First-principles data

formula; symmetry; system; theory; energy of formation [eV]
Pd5Tl3; P-3m1; neutral Pd vacancy, Pd-rich; r²SCAN; -0.35
Pb3HgRu4O14; C2; neutral O vacancy, O-rich; r²SCAN; 1.17
Hf5CN4; R-3m; neutral N vacancy, N-rich; r²SCAN; 3.34
Ca6Cd2As2S5; R-3m; neutral As vacancy, As-rich; r2SCAN+rVV10; 1.87
ordered Sn0.75Ge0.25Te; R3m; neutral Te vacancy, Te-rich; r2SCAN+rVV10; 2.05
NbPdSi; Pnma; neutral Nb vacancy, Nb-rich; r2SCAN+rVV10; 2.50
Sr2AgAsI2; P6_3/mmc; neutral I vacancy, I-rich; r2SCAN+rVV10; 3.37
TlAgCd2Se4; I-42m; neutral Tl vacancy, Tl-rich; r²SCAN; 3.05
Pb4Ir3WO14; R-3m; neutral O vacancy, O-rich; r²SCAN; -0.88
KCuHfTe3; Cmcm; neutral Cu vacancy, Cu-rich; r2SCAN+rVV10; 0.36
Ti25Mo5N29; P4/m; neutral N vacancy, N-rich; r²SCAN; 0.86
Li2CaO2; P-3m1; neutral O vacancy, O-rich; r²SCAN; 7.27
Li5Te2Br; Imm2; neutral Br vacancy, Br-rich; r²SCAN; 4.33
Ti5V4C6; P21/m; neutral C vacancy, C-rich; r²SCAN; 2.39
KCdP; P63/mmc; neutral Cd vacancy, Cd-rich; r²SCAN; 2.27
Ba2CuO3; Immm; neutral O vacancy, O-rich; r2SCAN+rVV10; 2.47